We ran GGA-PBE on IrPt3Si4 (Pm) (+2.4% biaxial strain in the (010) plane) and found that its cell volume per atom is 15.4 Å³ per atom.

When Pb<sub>5</sub>C<sub>4</sub>Ge (R3m) is calculated with LDA, the cell volume per atom is 19.2 Å³ per atom.

We ran GGA-PBE on YGa2N3 (P21/m) and found that its cell volume per atom is 13.5 Å³ per atom.

We ran MACE-MPA-0 (machine-learned potential) on In3PAs2 (P3m1) and found that its cell volume per atom is 28.6 Å³ per atom.